First-principles data

We ran r2SCAN+rVV10 on the (103) facet of MgP4Si2Zn (space group I-4, tetragonal) (remark: may be polar) and found that its surface energy γ is 1.17 J/m².

When Ni8Zn (space group P-31m) is calculated with r2SCAN+rVV10, the volume is 10.6 Å3/atom.

When CsCl-type ZnZr is calculated with r2SCAN, the mass density is 7.09 g/cm3, the E_compound − E_competing phases is -29 meV/atom, the cohesive energy per atom is 3.90 eV per atom and the electronic density of states at the Fermi level N(E_F) is 0.16 per eV per atom.

We ran r2SCAN on chalcopyrite-type BeP2Si and found that its heat of formation is -0.45 eV per atom.

We ran r2SCAN on BaP2 (space group P21/c, monoclinic) and found that its heat of formation is -1.00 eV per atom.

We ran r2SCAN on AsCuGeTe (space group Pca21, orthorhombic) and found that its magnetic moment per atom is 0.00 μ_B/atom.

When Nb2NiS5 (space group Cmcm, orthorhombic) is calculated with r2SCAN+rVV10, the volume is 19.7 Å3/atom.

When BiLaSe (space group P4/nmm, tetragonal) is calculated with HSE06, the calculated E_g is 0.00 eV.

We ran r2SCAN on the (110) surface of CdIn2Se2S2 (space group F-43m) (remark: may be polar) and found that its surface energy γ is 0.48 J/m².

We ran r2SCAN on the (001) facet of Pd5SeTl (space group P4/mmm, tetragonal) and found that its workfunction is 5.38 eV.

We ran r2SCAN on AlO6Y3 (space group Cmc21, orthorhombic) and found that its self-trapped hole level depth is 1.96 eV, its E_ST (hole) is 0.62 eV and its STH level depth on oxygen is 1.96 eV.

We ran r2SCAN on the (011) surface of Hf3BeN (space group Cmcm) and found that its surface energy γ is 2.21 J/m².